Q: What does r2SCAN give for MgGa4S7 (space group Pmn21)?
A: The splitting of the top two valence bands is 0.00 eV.

Task: estimate the r2SCAN result for MoCr4Ir (space group F-43m).
Answer: DOS at E_F 0.91 per eV per atom

Q: What does HSE06 give for AcCdPO (space group P4/nmm)?
A: The theoretical E_g (direct) is 2.00 eV, the theoretical energy gap including spin-orbit interaction is 1.92 eV and the theoretical lowest direct bandgap including spin-orbit interaction is 1.92 eV.

Task: estimate the r2SCAN result for YMg2Cu2 (space group P2_1/m, No. 11).
Answer: ΔE_f -0.12 eV per atom

Task: estimate the r²SCAN+rVV10 result for MnVS4 (space group C2/m, No. 12).
Answer: mean imaginary dielectric constant ε₂ due to interband transitions at wavelengths of 800 to 2500 nm 14

Task: estimate the r2SCAN result for Ca2NiRh3Sb4 (space group P-4m2, No. 115).
Answer: shortest Ni–Sb bond length 2.59 Å, shortest Rh–Sb bond length 2.59 Å and shortest Ca–Ni bond length 3.37 Å

Task: estimate the r²SCAN+rVV10 result for BaSr3Pt (space group Cmc2_1, No. 36).
Answer: electric field gradient V_zz at Ba -2.85 ×10²¹ V/m², EFG asymmetry parameter η at the Ba site 0.87, size of the Ba NMR quadrupolar coupling C_Q 16.3 MHz and highest nuclear quadrupole resonance frequency of barium 9.09 MHz

Task: estimate the r²SCAN shifted to the HSE06 gap + spin-orbit coupling result for Lu3BiO3 (space group C2/m, No. 12).
Answer: refractive index at 589 nm for light polarized along b 2.82, index of refraction at 12° to the a-axis for a wavelength of 589 nm 3.07 and n(589 nm) at 40° from c 3.40